Computed values

Task: estimate the DFT (PBEsol) result for rhombohedral Sc4Co2Cu (#166).
Answer: DOS near EF (about ±0.2 eV) 0.715 states/eV per atom

Q: What does DFT (PBEsol) give for FeAs (P63/mmc) (remark: not the ground state)?
A: The formation energy is -0.21 eV per atom.
In the lab, FeAs (westerveldite, Pnma) shows a formation enthalpy of -43.51 kJ/mol (298.15 K).

Q: What does hybrid DFT (HSE06) give for tetragonal WPt4Ni3 (#139)?
A: The calculated bandgap is 0.00 eV.

Task: estimate the rev-vdW-DF2 result for triclinic N (#2) (under uniaxial strain of -0.75% in the [010] direction).
Answer: average electron effective mass 1.34 m₀

Q: What does DFT (PBEsol) give for tetragonal Cs2MgZnP2 (#115)?
A: The average electron effective mass is 0.25 m₀.

Q: What does DFT (LDA) give for hexagonal UAgSi (#194) (remark: doubtful: it includes the strain energy of another functional's geometry)?
A: The formation energy is 0.04 eV per atom.

Q: What does DFT (PBEsol) give for BaFeNiP2O8 (R3)?
A: The cell volume per atom is 12.0 Å³/atom.

Q: What does EAM (force field) give for Mg2NiAl (P63/mmc) (+0.75% uniaxial strain along [1-100])?
A: The cell volume per atom is 19.1 Å³/atom.